First-principles data

CH3NCH2* → CH3NCH* + H* on Mo(321) | rev-vdW-DF2 (remark: not checked against measurements) | reaction energy (each species adsorbed separately): -0.47 eV
aqueous equilibrium [Ce(H2O)9]⁴⁺ + F⁻ ⇌ [CeF(H2O)7]³⁺ + 2 H2O | LC-ωPBE-D3(BJ)/SMD//B3LYP-D4 with no outer waters (remark: the same calculation in ωB97M-V/SMD missed its lab check; the method's mean absolute error on like measurements is 8.8 log units) | log10 of the binding constant at 25 °C: 29.9
the aqueous oxidation of the Si-C bond of Si(OH)3-CH2SiH3 (a cluster model of SiC or SiCO) by HO2⁻, 3 further explicit waters, etchant at 1 mol/L, multistep oxidation | LC-ωPBE-D3(BJ)/SMD//B3LYP-D4 (remark: this method missed its lab check) | Gibbs energy barrier at 25 °C (largest rise from the reactants or any minimum reached first): 155.0 kJ/mol | log10 of the Eyring rate per bond in s⁻¹ (25 °C, 1 mol/L of etchant): -14.4
electron-impact ion-pair formation from gas-phase CrOBr3 giving CrBr3⁺ and O⁻ | ωB97M-V//ωB97X-D3(BJ) (remark: not checked against measurements; unsure, as CCSD(T) disagrees; a ground state's spin is unsure; spin-contaminated) | thermochemical threshold energy at 0 K: 12.16 eV
bare ruthenium(0001), reaction HfCp(NMe2)3 → Hf(C5H5)(NMe2)2* + NMe2* (HfCp(NMe2)3 = (cyclopentadienyl)tris(dimethylamido)hafnium) at a full inhibitor layer of bis(dimethylamino)dimethylsilane (bound by SiMe2(NMe2)2 → SiC6H17N2* + ½ H2; 1.9 per nm²), 1.57 nm² cell | r2SCAN+rVV10 (remark: an unconfirmed saddle; the inhibitors move aside, over an unknown barrier) | Bader charge of the reacting Ru atom at the transition state: 0.15 e | Bader charge of the reacting Hf atom at the transition state: 2.22 e | Bader charge of the reacting N atom at the transition state: -1.10 e
InGaZnO4 in P2/m, W–vacancy complex (W_In–V_Zn), Ga and Zn ordered in rows, charge +2, spin 1/2, on the In site with 6 O at a mean 2.19 Å, about C1 symmetry, nucleus: W with 7 O at 1.80 to 2.38 Å, part of the defect, 4.26 Å from the atom with the most spin | HSE06 hybrid DFT (remark: transition-metal guests' couplings missed their lab check; not fully relaxed; the PAW potential made test molecules' isotropic parts too large; the isotropic part lacks core polarization; in a test radical the isotropic part was over 25% off the all-electron value) | isotropic ¹⁸³W hyperfine coupling a: -0.09 MHz
Cl substituting for Al at the Σ5 (310)[001] symmetric tilt grain boundary in L1_2-Al3Sc, one solute atom per 1.06 nm² | GGA-PBEsol (remark: not checked against measurements) | segregation energy from a substitutional site in bulk Al3Sc (negative if bound) (most stable site): -1.90 eV
fcc Al(111)/O/fcc Al(111) junction with 14.5 O atoms per nm², listed from the bottom up, close-packed rows parallel, the two leads twinned | r2SCAN + Landauer transport (remark: this method missed its lab check on sharp joins of pure metals; an idealized interface) | specific resistance: 8.38 fΩ m² | mean electron reflection probability: 92.1 % | Landauer conductance per area: 0.1100 ×10¹⁵ S/m²